Calculated properties

HfTiVN3 (Imm2) | GGA-PBEsol | frequency of the lowest Γ-point optical mode (negative values denote imaginary frequencies): 122.1 1/cm
Mg2LaZnP3 (P6_3/mmc) | BEEF-vdW | frequency of the lowest Γ-point optical mode (negative values denote imaginary frequencies): -37.82 1/cm